Relaxed structures from a DFT study of the gas-phase protolysis WH2Cp2 + PH3 → WH2(PH2)Cp + CpH

They can include metastable forms and fragments. Learned potentials proposed many of the starting structures.

A free molecule (5 C, 9 H, 1 P and 1 W atoms, singlet), relaxed in ωB97X-D3(BJ):
16
pbc="F F F"
W 0.369 0.092 -0.799
C -0.287 -1.399 0.89
H -0.201 -2.481 0.815
C -1.377 -0.616 0.407
H -2.295 -1.008 -0.027
C -1.073 0.771 0.688
H -1.738 1.62 0.531
C 0.23 0.812 1.315
H 0.747 1.694 1.689
C 0.688 -0.534 1.44
H 1.643 -0.843 1.859
H 2.012 -0.196 -0.49
H 0.527 -1.512 -1.328
P 0.665 1.083 -2.879
H 0.78 1.909 -1.642
H -0.689 0.608 -2.471

A free molecule (5 C, 9 H, 1 P and 1 W atoms, triplet), relaxed in ωB97X-D3(BJ):
16
pbc="F F F"
W 0.651 -0.214 -0.363
C 0.052 1.247 1.387
H 0.765 1.983 1.756
C -0.128 -0.07 1.887
H 0.415 -0.514 2.719
C -1.144 -0.71 1.119
H -1.508 -1.726 1.263
C -1.582 0.21 0.126
H -2.357 0.031 -0.619
C -0.836 1.422 0.287
H -0.937 2.324 -0.316
H 1.999 0.801 -0.73
H 1.778 -1.064 0.602
P 0.894 -1.058 -2.48
H 0.03 -1.882 -3.226
H 1.908 -0.781 -3.412

The products' complex (10 C, 15 H, 1 P and 1 W atoms, singlet), relaxed in ωB97X-D3(BJ):
27
pbc="F F F"
W 0.094 0.247 -0.115
C 0.335 1.635 -1.999
H 0.23 2.713 -1.906
C -0.716 0.719 -2.268
H -1.759 0.976 -2.439
C -0.162 -0.591 -2.266
H -0.711 -1.516 -2.431
C 1.241 -0.482 -2.017
H 1.954 -1.303 -1.984
C 1.544 0.894 -1.847
H 2.529 1.316 -1.656
C 1.008 -0.981 1.589
H 2.047 -0.857 1.886
C -0.139 -0.278 2.091
H -0.049 0.449 2.897
C -1.361 -1.165 1.894
H -1.476 -1.961 2.662
C -0.91 -1.663 0.526
H -1.54 -2.276 -0.122
C 0.521 -1.853 0.585
H 1.127 -2.521 -0.026
H 1.471 1.005 0.547
H -1.556 0.617 0.013
P -0.431 2.512 0.869
H 0.509 2.685 1.917
H -2.291 -0.583 1.844
H -1.508 2.264 1.754

An intermediate (10 C, 15 H, 1 P and 1 W atoms, singlet), relaxed in ωB97X-D3(BJ):
27
pbc="F F F"
W 0.524 -0.037 0.16
C -0.031 -1.632 -1.488
H 0.899 -2.194 -1.581
C -0.973 -1.725 -0.388
H -0.911 -2.459 0.418
C -2.215 -1.203 -0.881
H -3.127 -1.099 -0.286
C -2.067 -0.821 -2.215
H -2.816 -0.315 -2.826
C -0.723 -1.044 -2.576
H -0.262 -0.764 -3.525
C -0.56 1.485 1.526
H -1.404 2.072 1.171
C 0.809 1.868 1.479
H 1.197 2.8 1.078
C 1.582 0.816 2.044
H 2.665 0.801 2.143
C 0.688 -0.213 2.469
H 0.964 -1.142 2.963
C -0.631 0.202 2.143
H -1.539 -0.376 2.304
H 1.196 -1.553 0.572
H 2.186 -0.291 -0.073
P 1.579 1.448 -1.504
H 0.859 2.671 -1.446
H -0.622 0.745 -0.829
H 2.731 1.96 -0.852
